First-principles data

## Zr2Rh2In (space group P4/mbm)
r2SCAN meta-GGA results
nearest neighbours (Zr–Rh): 2.70 Å
nearest neighbours (Rh–In): 2.95 Å

## AlLa2Pd2 (space group C2/c)
r2SCAN meta-GGA results
nearest neighbours (Pd–Al): 2.68 Å
nearest neighbours (La–Pd): 3.03 Å

## CaNpO6Tc (space group P-31c)
r2SCAN meta-GGA results
nearest neighbours (Tc–O): 2.00 Å
nearest neighbours (Np–O): 2.08 Å
nearest neighbours (Ca–O): 2.38 Å

## HfZnIn2 (space group P4/mmm)
r2SCAN meta-GGA results
nearest neighbours (Hf–In): 3.03 Å
nearest neighbours (Zn–In): 3.03 Å

## Sr2VO4 (space group Pna21)
r2SCAN+U results
nearest neighbours (V–O): 1.76 Å
nearest neighbours (Sr–O): 2.46 Å

## CeOs2Si2 (space group I4/mmm)
r2SCAN meta-GGA results
nearest neighbours (Os–Si): 2.39 Å
nearest neighbours (Ce–Os): 3.22 Å

## V3Ir4Al8 (space group Pm-3m)
r2SCAN meta-GGA results
nearest neighbours (Ir–Al): 2.58 Å
nearest neighbours (V–Al): 2.63 Å

## Ag3Mg4Pt2 (space group C2/m)
r2SCAN meta-GGA results
nearest neighbours (Mg–Ag): 2.75 Å
nearest neighbours (Mg–Pt): 2.75 Å
nearest neighbours (Ag–Ag): 2.77 Å

## B2BeCaO5 (space group P21/c)
r2SCAN meta-GGA results
nearest neighbours (B–O): 1.35 Å
nearest neighbours (Be–O): 1.60 Å
nearest neighbours (Ca–O): 2.31 Å

## Si7Y4 (space group Pmm2)
r2SCAN meta-GGA results
nearest neighbours (Si–Si): 2.28 Å
nearest neighbours (Y–Si): 2.93 Å

## CaRb2Te4Th (space group P2/m)
r2SCAN+rVV10 results
nearest neighbours (Th–Te): 3.11 Å
nearest neighbours (Ca–Te): 3.20 Å
nearest neighbours (Rb–Te): 3.59 Å

## Mg3Rh5P2 (space group P4/mbm)
r2SCAN meta-GGA results
nearest neighbours (Rh–P): 2.27 Å
nearest neighbours (Mg–P): 2.67 Å
nearest neighbours (Mg–Rh): 2.71 Å

## CuMnSe4SnZn (space group I-4)
r2SCAN+rVV10 results
nearest neighbours (Cu–Se): 2.40 Å
nearest neighbours (Zn–Se): 2.46 Å
nearest neighbours (Mn–Se): 2.52 Å
nearest neighbours (Sn–Se): 2.71 Å

## BrHORb2 (space group P21/m)
r2SCAN+rVV10 results
nearest neighbours (O–H): 0.97 Å
nearest neighbours (Rb–O): 2.68 Å
nearest neighbours (H–Br): 3.11 Å

## Co2Pt6V (space group C2/m)
r2SCAN meta-GGA results
nearest neighbours (V–Pt): 2.61 Å
nearest neighbours (Co–Pt): 2.65 Å
nearest neighbours (Pt–Pt): 2.68 Å

## F4PdRa (space group Cmc21)
r2SCAN meta-GGA results
nearest neighbours (Pd–F): 2.13 Å
nearest neighbours (Ra–F): 2.71 Å

## Ba3PdIn3Sn2 (space group P-62m)
r2SCAN meta-GGA results
nearest neighbours (Pd–In): 3.11 Å
nearest neighbours (In–Sn): 3.19 Å
nearest neighbours (Ba–Pd): 3.22 Å

## AlHfLaPt2 (space group I-4m2)
r2SCAN meta-GGA results
nearest neighbours (Hf–Pt): 2.65 Å
nearest neighbours (Pt–Al): 2.65 Å
nearest neighbours (La–Pt): 3.30 Å

## Cl4INa (space group C2/c)
r2SCAN+rVV10 results
nearest neighbours (I–Cl): 2.48 Å
nearest neighbours (Na–Cl): 2.76 Å

## AgSSe2Y4 (space group P2/m)
r2SCAN meta-GGA results
nearest neighbours (Y–S): 2.82 Å
nearest neighbours (Ag–Y): 2.87 Å
nearest neighbours (Y–Se): 2.88 Å

## SmAg(C2O4)(SO4)·2H2O (space group P21/c)
r2SCAN+rVV10 results
nearest neighbours (H–O): 0.97 Å
nearest neighbours (C–O): 1.24 Å
nearest neighbours (S–O): 1.46 Å
nearest neighbours (Ag–O): 2.25 Å
nearest neighbours (Sm–O): 2.39 Å

## EuFK2O10Si4 (space group P21/m)
r2SCAN meta-GGA results
nearest neighbours (Si–O): 1.58 Å
nearest neighbours (Eu–F): 2.25 Å
nearest neighbours (Eu–O): 2.25 Å
nearest neighbours (K–F): 2.71 Å
nearest neighbours (K–O): 2.80 Å

## BaIn2Sn2 (space group I4/mmm)
r2SCAN meta-GGA results
nearest neighbours (In–Sn): 3.02 Å
nearest neighbours (Ba–Sn): 3.83 Å

## Sc2HfRu3 (space group P-3m1)
r2SCAN meta-GGA results
nearest neighbours (Hf–Ru): 2.73 Å
nearest neighbours (Sc–Ru): 2.75 Å

## CaGe6Ni4 (space group I-42m)
r2SCAN meta-GGA results
nearest neighbours (Ni–Ge): 2.27 Å
nearest neighbours (Ca–Ni): 3.11 Å

## GdFeC2 (space group Amm2)
r2SCAN meta-GGA results
nearest neighbours (C–C): 1.41 Å
nearest neighbours (Fe–C): 1.92 Å
nearest neighbours (Gd–C): 2.63 Å

## Ce2Cl2O7Ta2 (space group C2/m)
r2SCAN+U results
nearest neighbours (Ta–O): 1.91 Å
nearest neighbours (Ce–O): 2.42 Å
nearest neighbours (Ce–Cl): 2.89 Å

## CaMgB6O8(OH)6·3H2O (space group P2/c)
r2SCAN meta-GGA results
nearest neighbours (H–O): 0.97 Å
nearest neighbours (B–O): 1.37 Å
nearest neighbours (Mg–O): 2.02 Å
nearest neighbours (Ca–O): 2.34 Å

## LaPt3Au9 (space group C2/m)
r2SCAN meta-GGA results
nearest neighbours (Pt–Au): 2.71 Å
nearest neighbours (Au–Au): 2.72 Å
nearest neighbours (La–Au): 3.15 Å

## AsCe4P3 (space group Pmmm)
r2SCAN+rVV10 results
nearest neighbours (Ce–P): 2.94 Å
nearest neighbours (Ce–As): 2.97 Å

## Ti6Co2Rh (space group Immm)
r2SCAN meta-GGA results
nearest neighbours (Ti–Co): 2.30 Å
nearest neighbours (Ti–Rh): 2.54 Å

## C10H14Cl2F5N3Ti (space group C2/c)
r2SCAN+rVV10 results
nearest neighbours (N–H): 1.02 Å
nearest neighbours (H–C): 1.09 Å
nearest neighbours (C–F): 1.33 Å
nearest neighbours (N–C): 1.35 Å
nearest neighbours (N–Ti): 1.72 Å
nearest neighbours (Ti–Cl): 2.34 Å